Computed values

The neutral Se vacancy (VSe) (site 1 of 7) in trigonal Cd<sub>8</sub>SSe<sub>7</sub> (P3m1, no. 156) (48-atom cell, μ<sub>i</sub> = μ<sub>i</sub>(pure element)) was studied in SevenNet-0 (machine-learned potential), where its formation energy equals 2.73 eV.
Within r2SCAN+D3(BJ), a Bi substitutional on Ga (BiGa) in hexagonal gallium telluride (P6<sub>3</sub>/mmc, no. 194) (substituted fraction x = 1/16) (remark: doubtful: it includes the strain energy of another functional's geometry) is found to have a substitution energy of 1.78 eV.
A La substitutional on Gd (LaGd) in cubic Laves phase Ni<sub>2</sub>Gd (substituted fraction x = 1/8) was studied in GGA-PBEsol, where its substitution energy equals 0.35 eV.
Within GGA-PBEsol, the (110) surface of cubic FeWV<sub>2</sub> (Fm-3m, no. 225) (thickness t = 6.2 Å) (remark: doubtful) is found to have a net magnetic moment of 0.16 μB per atom.
Within r²SCAN, monoclinic PbMg<sub>7</sub>Ge<sub>4</sub> (C2/m, no. 12) (closely spaced dopants) is found to have a shortest distance between the two Pb atoms of 3.081 Å.
B82-AlZr<sub>2</sub> was studied in PET-OMAD-S (machine-learned potential), where its bulk modulus equals 99 GPa.
Within r²SCAN, the (010) surface of GaAlPSb (Cm) (4.1 Å film) is found to have an ionization potential of 5.60 eV.
hexagonal AuNb<sub>4</sub>SiC<sub>2</sub> (P-6m2, no. 187) was studied in rMS-RPBEl, where its density of states within about 0.4 eV of the Fermi level equals 0.472 states/eV per atom.
The (110) surface of tetragonal Cu<sub>3</sub>CoSc<sub>4</sub> (P4/mmm, no. 123) (thickness t = 6.7 Å) was studied in HSE (remark: doubtful: it includes the strain energy of another functional's geometry), where its surface energy equals 1.53 J/m².
Within HSE, the (001) surface of monoclinic Ga<sub>2</sub>Au<sub>3</sub>Y (C2/m, no. 12) (thickness t = 12.7 Å) is found to have a density of states within about 0.2 eV of the Fermi level of 0.381 states/eV per atom.
A 2D sheet of monoclinic PtNbS<sub>2</sub>Se<sub>2</sub> (Pm, no. 6) (N = 2 layers) was studied in optB88-vdW (remark: doubtful), where its work function equals 5.15 eV.
Experimentally, ZnO (P63mc) has a band gap of 3.2 eV (300 K). tetragonal zinc oxide (I4/m, no. 87) was studied in HSE, where its calculated smallest direct gap equals 2.772 eV.
The (11-20) surface of trigonal ZrHf<sub>2</sub>C<sub>2</sub>N (P-3m1, no. 164) (thickness t = 9.8 Å) was studied in r²SCAN, where its surface energy equals 3.50 J/m².
orthorhombic W<sub>2</sub>Nb<sub>4</sub>Si<sub>3</sub>Ge (Amm2, no. 38) was studied in HSE, where its calculated band gap equals 0.00 eV.
trigonal Ru<sub>9</sub>ZrHf<sub>2</sub>C<sub>3</sub> (P-3m1, no. 164) was studied in MS1, where its density of states within about 0.4 eV of the Fermi level equals 0.298 states/eV per atom.
Within r²SCAN, a neutral Si vacancy (site 4 of 4) in SnSi7C8 (C2) (48-atom cell) is found to have a mean outward shift of the defect site's first shell of neighbours of 0.207 Å and a largest shift of a host atom of 0.226 Å.